Simulation summary

Cu$_{4}$Si(121) surface (I4/m)
functional: BEEF-vdW, on RPBE's structures
E$_{ads}$ of OH (BEEF-vdW): -0.27 eV
E$_{ads}$(Cl) from BEEF-vdW: -0.97 eV
BEEF-vdW adsorption energy of Cl relative to that of OH: -0.70 eV

RhIr$_{2}$Pt$_{4}$(0001) surface (R-3m), slab: large
functional: BEEF-vdW, on RPBE's structures
E$_{ads}$ of OH (BEEF-vdW): 0.96 eV
E$_{ads}$ of OOH (BEEF-vdW): 3.86 eV
BEEF-vdW adsorption energy difference (OH minus OOH): -2.90 eV

Pt$_{13}$Te$_{15}$(0001) surface (R3m), slab: large
functional: BEEF-vdW, on RPBE's structures
E$_{ads}$ of OH (BEEF-vdW): 0.81 eV
E$_{ads}$ of OOH (BEEF-vdW): 3.96 eV
BEEF-vdW adsorption energy difference (OH minus OOH): -3.15 eV

Pt13Te23 (P31m), (0001) surface, slab: large
functional: BEEF-vdW, on RPBE's structures
remark: relaxed again to a c axis 9% longer than its try's
E$_{ads}$ of OH (BEEF-vdW): 0.56 eV
E$_{ads}$ of OOH (BEEF-vdW): 3.55 eV
BEEF-vdW adsorption energy difference (OH minus OOH): -2.99 eV

Ge$_{3}$Ru$_{2}$O$_{10}$(100) surface (Cmmm), slab: large
functional: BEEF-vdW, on RPBE's structures
E$_{ads}$ of OH (BEEF-vdW): 0.69 eV

Pd2AgAu3 (Amm2), (100) surface, slab: large
functional: BEEF-vdW, on RPBE's structures
E$_{ads}$ of OH (BEEF-vdW): 1.14 eV
E$_{ads}$ of OOH (BEEF-vdW): 4.05 eV
BEEF-vdW adsorption energy difference (OH minus OOH): -2.91 eV

Ni$_{6}$GaO$_{8}$(111) surface (Fm-3m), slab: large
functional: BEEF-vdW, on RPBE's structures
E$_{ads}$ of OH (BEEF-vdW): 0.40 eV
E$_{ads}$ of OOH (BEEF-vdW): 3.03 eV
BEEF-vdW adsorption energy difference (OH minus OOH): -2.63 eV

RhIr2S4 (C2/m), (100) surface, slab: large
functional: BEEF-vdW, on RPBE's structures
E$_{ads}$ of OH (BEEF-vdW): 0.46 eV
E$_{ads}$ of OOH (BEEF-vdW): 3.63 eV
BEEF-vdW adsorption energy difference (OH minus OOH): -3.17 eV